Computed values

Crystal  Space group  Case  Functional  Remark  Result
CeBr2I  Cmcm  constrained to the AcBr2I lattice  HSE06  -  highest spin moment of any atom 0.986 Bohr magnetons
VSrF6  R-3m  biaxial ε_∥ = -1%, (11-20) plane  r2SCANh  -  highest spin moment of any atom 0.837 Bohr magnetons; strain energy E_s -0.457 meV per atom; ⟨σ_∥⟩ (tension positive) -1.020 GPa
La2FeAlO6  I4/m  +3% biaxial strain in the (001) plane  HISS  not the ground state  highest spin moment of any atom 4.188 Bohr magnetons; strain energy E_s 20.46 meV per atom; ⟨σ_∥⟩ (tension positive) 9.070 GPa
AgTbTe2  P-421m  -  HSE06  -  highest spin moment of any atom 5.914 Bohr magnetons
NiSiO3  R-3  constrained to the NiGeO3 lattice  r2SCAN+rVV10  -  highest spin moment of any atom 1.698 Bohr magnetons
MnRb2Cl4Br2  I4/mmm  constrained to the K2MnCl4Br2 lattice  PBEsol+U  -  highest spin moment of any atom 3.509 Bohr magnetons
MoV2TaO6  R3  under 5 GPa  PBEsol  doubtful: it relaxed to a cell whose proportions differ from the given one's by over 8%  highest spin moment of any atom 1.473 Bohr magnetons
OsCsF6  R-3m  -  r2SCAN+SOC  -  highest spin moment of any atom 2.212 Bohr magnetons; maximum on-site orbital magnetic moment (absolute value) 0.100 Bohr magnetons
MnFr2I2Cl4  I4/mmm  biaxial ε_∥ = +1%, (001) plane  PBEsol  -  highest spin moment of any atom 2.916 Bohr magnetons; strain energy E_s 0.477 meV per atom; ⟨σ_∥⟩ (tension positive) 0.242 GPa
Cr2MnSe4  P-1  biaxial ε_∥ = -2%, (001) plane  LDA  -  highest spin moment of any atom 4.165 Bohr magnetons
CeAu2Al  Fm-3m  -  LDA  -  highest spin moment of any atom 0.003 Bohr magnetons
MoSrF6  C2/m  biaxial ε_∥ = -0.75%, (100) plane  r2SCAN  doubtful: it relaxed to a cell whose proportions differ from the given one's by over 8%  highest spin moment of any atom 1.244 Bohr magnetons; strain energy E_s 0.673 meV per atom; ⟨σ_∥⟩ (tension positive) -1.025 GPa
NiC2N2SeS  Cm  ε_[010] = +1.5%, uniaxial  r2SCAN+rVV10  -  highest spin moment of any atom 1.467 Bohr magnetons; strain energy E_s 0.508 meV per atom; applied uniaxial stress (σ > 0 for tension) 0.651 GPa
perovskite ScGdO3  -  ε_[100] = +1%, uniaxial  B1WC  -  highest spin moment of any atom 6.833 Bohr magnetons
FeMg3O4  Pm-3m  -  PBEsol  not the ground state  highest spin moment of any atom 3.329 Bohr magnetons
VRb2F4  I4/mmm  -  WC  -  highest spin moment of any atom 2.670 Bohr magnetons